Simulation summary

Q: What does RPBE//r²SCAN+rVV10 give for the removal of one surface atom as CBr2(g) on diamond(100)-(2×1), with one H on each dimer atom, after replacing 7.9 H per nm² by Br (1.01 nm² cell) (remark: not checked against measurements; an upper bound)?
A: The E$_{removal}$ (easiest site found, any ligands from the surface) is 6.27 eV.

Q: What does r²SCAN+rVV10 give for the removal of one surface atom as ZrCl(g) on initially bare ZrN(100) after substitution of 2.4 N per nm², each by 3 Cl (0.84 nm² cell) (remark: not checked against measurements; an upper bound)?
A: The E$_{removal}$ (easiest site found, any ligands from the surface) is 7.90 eV.

Task: estimate the RPBE//r²SCAN+rVV10 result for the removal of one surface atom as H2O(g) on F-covered α-quartz SiO$_2$(0001) (9.7 F nm⁻²) with 1.4 HF nm⁻² adsorbed (1.44 nm² cell) (remark: not checked against measurements; a rebuilt layer, which a real surface needn't reach; an upper bound).
Answer: E$_{removal}$ (easiest site found, any ligands from the surface) 0.00 eV

Q: What does r²SCAN+rVV10 give for the removal of one surface atom as NH3(g) on GaN(0001), with OH on three in four of the top Ga atoms and H2O on the rest, after adsorbing 1.0 HF per nm² (1.05 nm² cell) (remark: not checked against measurements; a rebuilt layer, which a real surface needn't reach; an upper bound; the polar slab has an unscreened field; the starting surface has a lower form)?
A: The E$_{removal}$ (easiest site found, any ligands from the surface) is 1.27 eV.

Task: estimate the RPBE//r²SCAN+rVV10 result for the removal of one surface atom as SiBr2(g) on adatom–rest-atom Si(111)(2×2) dosed from the pristine state to 3.9 adsorbed HBr per nm² (1.53 nm² cell) (remark: not checked against measurements; a rebuilt layer, which a real surface needn't reach; an upper bound).
Answer: E$_{removal}$ (easiest site found, any ligands from the surface) 2.96 eV

Q: What does RPBE//r²SCAN+rVV10 give for the removal of one surface atom as CoO(g) on clean CoSi$_2$(111) (Si-Co-Si trilayer at the surface) after uptake of 3.6 O/nm² (1.10 nm² cell) (remark: not checked against measurements; a rebuilt layer, which a real surface needn't reach; an upper bound)?
A: The E$_{removal}$ (easiest site found, any ligands from the surface) is 7.00 eV.

Q: What does RPBE//r²SCAN+rVV10 give for the removal of one surface atom as SiF(g) on F-substituted H/4H-SiC(000$\bar{1}$) (one H atop each outermost C, 12.2 H per nm² replaced) (0.98 nm² cell) (remark: not checked against measurements; a rebuilt layer, which a real surface needn't reach; an upper bound; on the hexagonally stacked one of this polytype's two terraces)?
A: The E$_{removal}$ (easiest site found, any ligands from the surface) is 6.28 eV.

Task: estimate the rev-vdW-DF2//r²SCAN+rVV10 result for the removal of one surface atom as TiI(g) on rearranged form of bare C54-TiSi2(001), after adsorbing 5.1 I per nm² (1.57 nm² cell) (remark: not checked against measurements; a rebuilt layer, which a real surface needn't reach; an upper bound).
Answer: E$_{removal}$ (easiest site found, any ligands from the surface) 6.49 eV

Task: estimate the RPBE//r²SCAN+rVV10 result for the removal of one surface atom as PF3(g) on initially clean InP(110) with 8.2 adsorbed HF molecules per nm² (1.47 nm² cell) (remark: not checked against measurements; a rebuilt layer, which a real surface needn't reach; an upper bound).
Answer: E$_{removal}$ (easiest site found, any ligands from the surface) 1.42 eV

Q: What does RPBE//r²SCAN+rVV10 give for the removal of one surface atom as H2O(g) on fluorinated MgO(111), with 13.1 bridging F per nm², after adsorbing 2.2 HF per nm² (0.92 nm² cell) (remark: not checked against measurements; an upper bound)?
A: The E$_{removal}$ (easiest site found, any ligands from the surface) is 1.93 eV.

Task: estimate the RPBE//r²SCAN+rVV10 result for the removal of one surface atom as SiBr4(g) on initially bare β-Si3N4(10-10), after replacing 4.5 N per nm² by 3 Br each (1.32 nm² cell) (remark: not checked against measurements; a rebuilt layer, which a real surface needn't reach; an upper bound).
Answer: E$_{removal}$ (easiest site found, any ligands from the surface) 1.28 eV

Q: What does rev-vdW-DF2//r²SCAN+rVV10 give for the removal of one surface atom as GeCl(g) on mixed H/Cl-terminated Ge(110), made from the one-H-per-top-Ge-atom surface by replacing 6.6 H per nm² with Cl (1.36 nm² cell) (remark: not checked against measurements; an upper bound)?
A: The E$_{removal}$ (easiest site found, any ligands from the surface) is 3.31 eV.